Computed values

compound & system & method & remark & result \\
\hline
isolated Ga⁰–Rh⁰ atom pair & lowest potential curve found, separated-atom asymptote set to zero & scalar-relativistic ωB97M-V & not checked against measurements & interatomic potential energy U(r) at r = 0.3 Å 8752.3 eV; interatomic potential energy U(r) at r = 0.35 Å 5863.7 eV; interatomic potential energy U(r) at r = 0.4 Å 4069.3 eV; interatomic potential energy U(r) at r = 0.45 Å 2935.7 eV; interatomic potential energy U(r) at r = 0.5 Å 2124.2 eV; interatomic potential energy U(r) at r = 0.6 Å 1109.2 eV \\
isolated Ag⁰–Pt⁰ atom pair & lowest potential curve found, separated-atom asymptote set to zero & scalar-relativistic CCSD(T) & not checked against measurements; lacks spin-orbit coupling, which matters here & interatomic potential energy U(r) at r = 1.1 Å 179.6 eV; interatomic potential energy U(r) at r = 1.2 Å 116.1 eV; interatomic potential energy U(r) at r = 1.3 Å 74.88 eV; interatomic potential energy U(r) at r = 1.4 Å 47.76 eV; interatomic potential energy U(r) at r = 1.5 Å 30.27 eV; interatomic potential energy U(r) at r = 1.6 Å 18.75 eV \\
isolated He⁰–Ga⁰ atom pair & lowest potential curve found, separated-atom asymptote set to zero & scalar-relativistic MP2 & not checked against measurements & interatomic potential energy U(r) at r = 0.07 Å 7600.3 eV; interatomic potential energy U(r) at r = 0.1 Å 4461.0 eV; interatomic potential energy U(r) at r = 0.125 Å 3120.2 eV; interatomic potential energy U(r) at r = 0.15 Å 2281.5 eV; interatomic potential energy U(r) at r = 0.2 Å 1313.4 eV; interatomic potential energy U(r) at r = 0.25 Å 806.9 eV \\
isolated Cl⁰–Cu⁰ atom pair & lowest potential curve found, separated-atom asymptote set to zero & scalar-relativistic PBE0 & not checked against measurements & interatomic potential energy U(r) at r = 1.8 Å -3.033 eV \\
isolated K⁰–In⁰ atom pair & lowest potential curve found, separated-atom asymptote set to zero & scalar-relativistic ωB97M-V & not checked against measurements & interatomic potential energy U(r) at r = 0.6 Å 975.1 eV; interatomic potential energy U(r) at r = 0.7 Å 572.1 eV; interatomic potential energy U(r) at r = 0.8 Å 347.4 eV; interatomic potential energy U(r) at r = 0.9 Å 221.8 eV; interatomic potential energy U(r) at r = 1 Å 147.7 eV; interatomic potential energy U(r) at r = 1.1 Å 100.9 eV \\
isolated Al⁰–Mn⁰ atom pair & lowest potential curve found, separated-atom asymptote set to zero & scalar-relativistic CCSD(T) & not checked against measurements & interatomic potential energy U(r) at r = 0.15 Å 11079.1 eV; interatomic potential energy U(r) at r = 0.2 Å 6324.4 eV; interatomic potential energy U(r) at r = 0.25 Å 4014.2 eV; interatomic potential energy U(r) at r = 0.3 Å 2704.5 eV; interatomic potential energy U(r) at r = 0.35 Å 1826.0 eV; interatomic potential energy U(r) at r = 0.4 Å 1267.9 eV \\
isolated Ge⁰–Pt⁰ atom pair & lowest potential curve found, separated-atom asymptote set to zero & scalar-relativistic PBE0 & not checked against measurements; lacks spin-orbit coupling, which matters here & interatomic potential energy U(r) at r = 1.6 Å 6.003 eV; interatomic potential energy U(r) at r = 1.8 Å -1.650 eV; interatomic potential energy U(r) at r = 2 Å -4.193 eV \\
an isolated pair of neutral Kr and Os atoms & lowest electronic state found, relative to the separate atoms & scalar-relativistic r²SCAN & not checked against measurements & interatomic potential energy U(r) at r = 0.35 Å 9311.9 eV; interatomic potential energy U(r) at r = 0.4 Å 6394.9 eV; interatomic potential energy U(r) at r = 0.45 Å 4512.1 eV; interatomic potential energy U(r) at r = 0.5 Å 3215.1 eV; interatomic potential energy U(r) at r = 0.6 Å 1687.5 eV; interatomic potential energy U(r) at r = 0.7 Å 957.8 eV \\
an isolated pair of neutral Mo and In atoms & lowest electronic state found, relative to the separate atoms & scalar-relativistic CCSD(T) & not checked against measurements & interatomic potential energy U(r) at r = 1.5 Å 31.17 eV; interatomic potential energy U(r) at r = 1.8 Å 8.924 eV; interatomic potential energy U(r) at r = 2 Å 3.585 eV; interatomic potential energy U(r) at r = 2.2 Å 0.937 eV; interatomic potential energy U(r) at r = 2.4 Å -0.253 eV; interatomic potential energy U(r) at r = 2.6 Å -0.930 eV \\
an isolated pair of neutral O and W atoms & lowest electronic state found, relative to the separate atoms & scalar-relativistic MP2 & not checked against measurements; lacks spin-orbit coupling, which matters here & interatomic potential energy U(r) at r = 0.8 Å 142.9 eV; interatomic potential energy U(r) at r = 0.9 Å 79.20 eV; interatomic potential energy U(r) at r = 1 Å 42.93 eV; interatomic potential energy U(r) at r = 1.1 Å 21.09 eV; interatomic potential energy U(r) at r = 1.2 Å 7.885 eV; interatomic potential energy U(r) at r = 1.3 Å 0.004 eV \\
an isolated pair of neutral Na and Ir atoms & lowest electronic state found, relative to the separate atoms & scalar-relativistic Hartree-Fock & not checked against measurements & interatomic potential energy U(r) at r = 0.25 Å 8070.2 eV; interatomic potential energy U(r) at r = 0.3 Å 5142.9 eV; interatomic potential energy U(r) at r = 0.35 Å 3442.1 eV; interatomic potential energy U(r) at r = 0.4 Å 2399.8 eV; interatomic potential energy U(r) at r = 0.45 Å 1719.1 eV; interatomic potential energy U(r) at r = 0.5 Å 1249.0 eV \\
isolated Tl⁰–Pb⁰ atom pair & lowest potential curve found, separated-atom asymptote set to zero & scalar-relativistic PBE0 & not checked against measurements; lacks spin-orbit coupling, which matters here & interatomic potential energy U(r) at r = 1.2 Å 179.3 eV; interatomic potential energy U(r) at r = 1.3 Å 117.2 eV; interatomic potential energy U(r) at r = 1.4 Å 76.25 eV; interatomic potential energy U(r) at r = 1.5 Å 49.71 eV; interatomic potential energy U(r) at r = 1.6 Å 32.36 eV; interatomic potential energy U(r) at r = 1.8 Å 13.41 eV \\
isolated C⁰–Ir⁰ atom pair & lowest potential curve found, separated-atom asymptote set to zero & scalar-relativistic PBE0 & not checked against measurements; lacks spin-orbit coupling, which matters here & interatomic potential energy U(r) at r = 0.8 Å 122.6 eV; interatomic potential energy U(r) at r = 0.9 Å 66.88 eV; interatomic potential energy U(r) at r = 1 Å 34.93 eV; interatomic potential energy U(r) at r = 1.1 Å 16.29 eV; interatomic potential energy U(r) at r = 1.2 Å 5.324 eV; interatomic potential energy U(r) at r = 1.3 Å -1.034 eV \\
isolated Hf⁰–Os⁰ atom pair & lowest potential curve found, separated-atom asymptote set to zero & scalar-relativistic LDA & not checked against measurements & interatomic potential energy U(r) at r = 1 Å 259.1 eV \\
isolated Y⁰–In⁰ atom pair & lowest potential curve found, separated-atom asymptote set to zero & scalar-relativistic MP2 & not checked against measurements & interatomic potential energy U(r) at r = 0.9 Å 351.9 eV; interatomic potential energy U(r) at r = 1 Å 223.9 eV; interatomic potential energy U(r) at r = 1.1 Å 147.3 eV; interatomic potential energy U(r) at r = 1.2 Å 99.36 eV; interatomic potential energy U(r) at r = 1.3 Å 67.79 eV; interatomic potential energy U(r) at r = 1.4 Å 46.50 eV \\
isolated Rb⁰–Tc⁰ atom pair & lowest potential curve found, separated-atom asymptote set to zero & scalar-relativistic ωB97M-V & not checked against measurements; the basis may hold a barely bound electron too tightly & interatomic potential energy U(r) at r = 0.35 Å 6556.0 eV \\
an isolated pair of neutral In and I atoms & lowest electronic state found, relative to the separate atoms & scalar-relativistic Hartree-Fock & not checked against measurements & interatomic potential energy U(r) at r = 0.8 Å 755.6 eV; interatomic potential energy U(r) at r = 0.9 Å 484.9 eV; interatomic potential energy U(r) at r = 1 Å 307.9 eV; interatomic potential energy U(r) at r = 1.1 Å 197.1 eV; interatomic potential energy U(r) at r = 1.2 Å 128.3 eV; interatomic potential energy U(r) at r = 1.3 Å 85.01 eV \\
isolated He⁰–B⁰ atom pair & lowest potential curve found, separated-atom asymptote set to zero & scalar-relativistic PBE0 & not checked against measurements & interatomic potential energy U(r) at r = 2 Å 0.221 eV; interatomic potential energy U(r) at r = 2.2 Å 0.112 eV; interatomic potential energy U(r) at r = 2.4 Å 0.052 eV; interatomic potential energy U(r) at r = 2.6 Å 0.021 eV \\
an isolated pair of neutral Re atoms & lowest electronic state found, relative to the separate atoms & scalar-relativistic r²SCAN & not checked against measurements; lacks spin-orbit coupling, which matters here & interatomic potential energy U(r) at r = 1.8 Å -1.023 eV; interatomic potential energy U(r) at r = 2 Å -2.989 eV \\
an isolated pair of neutral Ne and Zr atoms & lowest electronic state found, relative to the separate atoms & scalar-relativistic LDA & not checked against measurements & interatomic potential energy U(r) at r = 0.2 Å 7632.0 eV; interatomic potential energy U(r) at r = 0.25 Å 4774.8 eV; interatomic potential energy U(r) at r = 0.3 Å 3117.2 eV; interatomic potential energy U(r) at r = 0.35 Å 2121.2 eV; interatomic potential energy U(r) at r = 0.4 Å 1501.7 eV; interatomic potential energy U(r) at r = 0.45 Å 1099.8 eV \\
isolated Na⁰–Cd⁰ atom pair & lowest potential curve found, separated-atom asymptote set to zero & scalar-relativistic r²SCAN & not checked against measurements & interatomic potential energy U(r) at r = 3 Å -0.151 eV \\
isolated Cl⁰–Os⁰ atom pair & lowest potential curve found, separated-atom asymptote set to zero & scalar-relativistic ωB97M-V & not checked against measurements & interatomic potential energy U(r) at r = 0.7 Å 575.6 eV; interatomic potential energy U(r) at r = 0.8 Å 348.2 eV; interatomic potential energy U(r) at r = 0.9 Å 212.5 eV \\
isolated Al⁰–Xe⁰ atom pair & lowest potential curve found, separated-atom asymptote set to zero & scalar-relativistic Hartree-Fock & not checked against measurements & interatomic potential energy U(r) at r = 2 Å 5.716 eV; interatomic potential energy U(r) at r = 2.2 Å 3.244 eV; interatomic potential energy U(r) at r = 2.4 Å 1.915 eV; interatomic potential energy U(r) at r = 2.6 Å 1.165 eV; interatomic potential energy U(r) at r = 2.8 Å 0.720 eV; interatomic potential energy U(r) at r = 3 Å 0.447 eV \\
isolated P⁰–Ca⁰ atom pair & lowest potential curve found, separated-atom asymptote set to zero & scalar-relativistic LDA & not checked against measurements & interatomic potential energy U(r) at r = 1.6 Å 4.973 eV; interatomic potential energy U(r) at r = 1.8 Å 0.925 eV; interatomic potential energy U(r) at r = 2 Å -1.007 eV; interatomic potential energy U(r) at r = 2.2 Å -1.793 eV \\